When Rh(MeCp)(chd) adsorbed on Rh(100) (chd: 1,3-cyclohexadiene) is calculated with optB88-vdW//rev-vdW-DF2 (remark: the same calculation in rev-vdW-DF2 missed its lab check on binding energies; an adsorbed state has a lower form, perhaps behind a barrier), the adsorption Gibbs free energy ΔG_ads(T, p) at T = 200 °C and p = 10 Pa, harmonic approximation is -0.45 eV, the adsorption Gibbs free energy ΔG_ads(T, p) at T = 300 °C and p = 10 Pa, harmonic approximation is -0.18 eV and the adsorption Gibbs free energy ΔG_ads(T, p) at T = 400 °C and p = 10 Pa, harmonic approximation is 0.09 eV. When the reaction N-H* + Ga(NMe2)3 → N-Ga(NMe2)2* + HNMe2 (first ligand exchange) on β-Si₃N₄(0001) surface with 6.0 NH₂/nm² and 6.0 NH/nm² (1.50 nm² cell) is calculated with transition-state theory on HSE06-D3(BJ)//r²SCAN+rVV10 (remark: r2SCAN+rVV10 missed its lab check on barriers; the products lie above the transition state), the log10(k/s⁻¹) from the adsorbed state at 100 °C is 5.9, the log10(k/s⁻¹) from the adsorbed state at 200 °C is 7.3, the log10(k/s⁻¹) from the adsorbed state at 300 °C is 8.3 and the log10(k/s⁻¹) from the adsorbed state at 400 °C is 9.0. When a nearest-neighbor Hf_Al–Si_Al pair in θ-aluminum(III) oxide (space group C2/m) (charge -1, spin 1/2, on the Al site with 4 O at a mean 1.77 Å and the Al site with 6 O at a mean 1.93 Å, about Cs symmetry, nucleus: Al with 6 O at 1.78 to 1.98 Å, 3.08 Å from the atom with the most spin, mean of 2 alike) is calculated with r²SCAN on HSE06 geometries (remark: the isotropic part lacks core polarization), the ²⁷Al isotropic hyperfine coupling constant is 46.8 MHz and the axial part b of the aluminum-27 hyperfine interaction (A∥ = A_iso + 2b) is 1.74 MHz. We ran r²SCAN+rVV10 on r²SCAN geometries on the recoil ejection of F from the surface of H-covered Si(110) (one H on each first-layer Si) after incorporating 4.8 HF units per nm² of surface (kick along the outward normal to the F atom, which has 1 F-Si bond to the surface and is outermost, 1.25 nm² cell at 0 K) (remark: the same calculation in r2SCAN missed its lab check on differences between elements' cohesive energies) and found that its unrelaxed removal energy of neutral F (all atoms fixed) is 6.74 eV. We ran rev-vdW-DF2 on an ordered monolayer of the thiol C12H26S (R-SH → RS* + H*, R = dodecyl, H* on a surface anion) on bare tetragonal SrTiO3(001), TiO2-ended (3.3 molecules per nm², 1 per cell) and found that its number of gauche dihedrals in the tail chains is 0 per cell, its ⟨N_bonds⟩ (molecule–surface) is 1 per molecule and its adsorbate–substrate bond distance r(S–Ti) is 2.35 angstrom. We ran LDA on anatase TiO2 with 2 Ga for Ti and 1 O vacancy in 24 formula units (lowest arrangement found, stress-free, space group Pm, the ideal anatase cell's axes a ≤ b) (remark: the same calculation in r2SCAN+rVV10 missed its lab check) and found that its a-axis soft-mode frequency is 249 cm^-1, its wavenumber of the soft transverse optical phonon polarised along b is 241 cm^-1, its soft phonon frequency for polarization along c is 337 cm^-1, its fraction of the a-axis ionic permittivity due to the soft mode is 0.17, its ratio of the soft-mode dielectric strength to the ionic permittivity along b is 0.37 and its ratio of the soft-mode dielectric strength to the ionic permittivity along c is 0.25. We ran r²SCAN+rVV10 on the etch step *In + *OH + HF(g) → *In-F + H2O(g) (HF turning OH into H2O) on hydroxylated c-In₂O₃(111) (bixbyite) with 3.4 bridging OH per nm² (1.78 nm² cell) (remark: not checked against measurements; a higher saddle may lie on the way; includes a rearrangement after desorption; no saddle was found; the barrier from the intact adsorbed state is unknown) and found that its overall energy barrier (largest increase from any state to a subsequent one, including desorption) is 0.92 eV. We ran r²SCAN on W on Hf's site next to interstitial H in monoclinic HfO2 (space group P21/c) (net spin 1 μB at charge -2 and 0 μB at charge -3) (remark: the host also self-traps holes; such values missed their lab check) and found that its emission FWHM at 0 K for hole capture in charge state -3 is 0.47 eV. When a nearest-neighbor Y_La–Hᵢ pair in A-lanthanum sesquioxide (charge -1) is calculated with r²SCAN (remark: such values missed their lab check), the initial-state O 1s core-level binding energy shift relative to the pristine crystal for an atom 0.2 Å from the defect center is -0.16 eV, the initial-state O 1s core-level binding energy shift relative to the pristine crystal for an atom 2.7 Å from the defect center is -0.19 eV, the initial-state O 1s core-level binding-energy shift relative to the perfect crystal, averaged over 2 atoms 2.9 Å from the defect center is -0.09 eV, the initial-state O 1s core-level binding energy shift relative to the pristine crystal for an atom 3.2 Å from the defect center is -0.14 eV, the initial-state O 1s core-level binding-energy shift relative to the perfect crystal, averaged over 2 atoms 3.8 Å from the defect center is -0.11 eV and the initial-state O 1s core-level binding-energy shift relative to the perfect crystal, averaged over 2 atoms 4.1 Å from the defect center is -0.11 eV. When interstitial Zn in amorphous Ni₅₀Ta₅₀ (relaxed from the largest voids, mean over sites) is calculated with r²SCAN (remark: this method missed its lab check; a learned potential made the glass; single hops understate the barrier to diffusion), the lowest single-hop migration barrier is 1.21 eV. When a Zn atom (bonded to 5 O; 2.66 Å from the defect) at interstitial H (charge +1; as a hydroxyl; nearest metals Zn at 2.3 Å, Ga at 2.5 Å, Ga at 2.6 Å, Zn at 2.7 Å and Ga at 3.1 Å) in a-InGaZnO (In:Ga:Zn = 1:3:6) is calculated with r²SCAN (remark: such values missed their lab check; a learned potential made the glass), the electric quadrupole interaction constant C_Q(⁶⁷Zn) is 11.6 MHz and the asymmetry parameter η of the electric field gradient tensor is 0.63. When an O atom (bonded to 1 Ga and 3 Zn; 2.95 Å from the defect) at an O vacancy holding one H (charge +1; as H on metal; the missing O was bonded to 2 Ga and 1 Zn; nearest metals Zn at 1.9 Å, Ga at 2.0 Å, Ga at 3.1 Å, Zn at 3.3 Å and Zn at 3.5 Å) in amorphous gallium zinc oxide with an atomic Ga:Zn ratio of 1:1 is calculated with r²SCAN (remark: such values missed their lab check; a learned potential made the glass), the oxygen-17 quadrupolar coupling C_Q is -2.37 MHz and the asymmetry parameter η of the electric field gradient tensor is 0.73. When a C atom (bonded to H and 2 C, and to Ir of the surface; one of 4 alike) of intact adsorbed CoCp2 on clean Ir(111) surface (coverage 0.98 per nm²) is calculated with r²SCAN on r²SCAN+rVV10 geometries (remark: partly dissociated, with a bond stretched by over 18%; may be in another magnetic state), the ground-state QTAIM charge of C is -0.07 e, the Bader charge of C with the core hole (hole charge included) is -1.04 e, the ΔN_Bader of the adsorbate (core-hole state minus ground state, overestimates charge transfer) is 0.95 and the spread of initial-state C 1s binding-energy shifts over like sites (maximum minus minimum) is 0.66 eV. We ran r²SCAN+rVV10 on polar orthorhombic ZrO₂ (space group Pca2_1) with 6.25% of the cations replaced by Sc and 3.12% of the anions replaced by H (stress-free, one quasi-random Zr30Sc2O62H2 cell, uniform polarization reversal with oxygen crossing the cation planes, through Pbcm) and found that its average displacement of the anions with respect to the cations is 0.707 angstrom and its effective charge per anion over the polarisation reversal path is -1.95 e. We ran transition-state theory on ωB97M-V//r²SCAN+rVV10 on the ligand transfer O* + CH3COCl → O-CO(CH3)* + Cl*, which hands Cl to a top Si atom (originally bonded to 4 O) on amorphous SiO₂ bearing 1.4 free OH groups per nm² (1.45 nm² cell) (remark: not checked against measurements; a higher saddle may lie on the way; a lower path may exist; one patch of a glass that a learned potential made; the barrier may be largely the molecule's release from another site; the site is in a strained three-membered ring; the surface is metastable, as it has a lower form) and found that its log10 of the rate in s⁻¹ at which a free site reacts over the barrier with the gas at 1 Torr, 150 °C is -11.7, its log10 of the rate in s⁻¹ at which a free site reacts over the barrier with the gas at 1 Torr, 250 °C is -9.4, its log10 of the rate in s⁻¹ at which a free site reacts over the barrier with the gas at 1 Torr, 350 °C is -7.9, its log10(k/s⁻¹) from the adsorbed state at 150 °C is -9.4, its log10(k/s⁻¹) from the adsorbed state at 250 °C is -5.1 and its log10(k/s⁻¹) from the adsorbed state at 350 °C is -2.2. We ran HSE06 on a Rh_B center in zinc-blende boron monophosphide (space group F4̄3m) (remark: not converged with the cell's size; unreliable, as a larger cell changes the relaxation energy greatly) and found that its structural relaxation energy after a defect of charge +1 captures an electron is 0.35 eV and its ⟨ħω⟩ (e⁻ capture, initial q = +1) is 42 meV. We ran PBEsol on r²SCAN geometries on vacancy-assisted diffusion of substitutional silicon on nitrogen sites in tetragonal TiTaN₂ (space group I4₁/amd) (an ordered alloy) (remark: the same calculation in r2SCAN missed its lab check) and found that its diffusion activation energy at constant vacancy concentration is 1.96 eV. We ran r²SCAN+rVV10 on Rh6 cluster adsorbed on clean RuO₂(110) (lowest form found, unreacted with the surface) (remark: this method missed its lab check; the intact adatom is only metastable; the slab's magnetism may be an artefact) and found that its Eb = [n E_adatom/slab − E_cluster/slab − (n − 1) E_slab]/n is 1.12 eV and its reaction energy for cluster(N) → cluster(N−1) + isolated adatom, all adsorbed is 0.89 eV. We ran harmonic transition-state theory on RPBE//rev-vdW-DF2 on the reaction SiH4* → SiH3* + H* on Si-terminated CoSi2(111) precovered with 2.7 (Cp) per nm² (1.49 nm² cell) (remark: the barrier may be too high, as the path starts above the reactants' lowest state; the layer rearranges into a higher form than its reference, and a lower one may exist; the search may have missed a lower arrangement of the layer; the saddle is mainly another motion than the bond's breaking; the reactant is unbound in this method, so this means little) and found that its log10(kf/s⁻¹) at 200 °C is 4.8, its log10(kf/s⁻¹) at 300 °C is 6.0 and its log10(kf/s⁻¹) at 400 °C is 6.7. We ran r²SCAN on O diffusion along the Σ7 (0001) twist grain boundary in hcp Ru (remark: this method missed its lab check) and found that its migration activation energy Em of the O interstitial along [31̄2̄0] is 1.33 eV and its migration activation energy Em of the O interstitial along [1̄54̄0] is 1.33 eV. When dissolved Ag in hexagonal TaN (tantalum(III) nitride) (space group P6̄2m) (rich limits set by the pure elements or spontaneous vacancies, ignoring other compounds) is calculated with PBEsol on r²SCAN geometries (remark: the same calculation in r2SCAN missed its lab check; may not be converged with the cell's size; this route is in doubt), the Q (V_Ta mechanism, equilibrium, Ta-rich, from the most stable site) is 7.13 eV and the Q (V_Ta mechanism, equilibrium, N-rich, from the most stable site) is 4.44 eV. We ran LAK on r²SCAN geometries on an In atom (bonded to 5 O; 3.07 Å from the defect) (the higher in coupling of 2 such) at interstitial H (charge -1; as H on metal; nearest metals Ga at 1.7 Å, Ga at 2.0 Å, In at 3.1 Å, In at 3.1 Å and In at 3.3 Å) in amorphous indium gallium oxide with an atomic In:Ga ratio of 1:1 (remark: such values missed their lab check, which had only other elements; a learned potential made the glass; usually not the lowest form at this charge) and found that its ¹¹⁵In nuclear quadrupole coupling constant (C_Q) is 180 MHz. We ran DD-PBE0 on HSE06 geometries on Sc on Hf's site next to interstitial H in HfZrO4 (space group Pc) (polar orthorhombic phase, Hf and Zr in alternate (001) planes, charge -1, spin 1/2, about C1 symmetry, nucleus: Zr with 7 O at 2.06 to 2.30 Å, with the most spin) (remark: hardly checked against measurements for such a metal; this charge is never the stable one; the orbital term is left out, and may be large; the isotropic part lacks core polarization) and found that its ⁹¹Zr anisotropic hyperfine coupling constant b (A∥ = a + 2b) is -16.6 MHz. When an In atom (bonded to 6 O; 3.68 Å from the defect) at an O vacancy with one H 2.8 Å away (charge -1; as H on metal; the missing O was bonded to 3 In; the metals nearest to the vacant site are In at 1.9 Å, In at 2.0 Å, In at 2.5 Å, In at 3.1 Å and In at 3.2 Å) in amorphous In-Ga-Zn oxide (In:Ga:Zn = 4:2:3) is calculated with HSE06 on r²SCAN geometries (remark: such values missed their lab check, which had only other elements; a learned potential made the glass; metals trap two of the electrons, and in HSE06 such forms are almost never as stable as charge +1), the ¹¹⁵In nuclear quadrupole coupling constant (C_Q) is 282 MHz.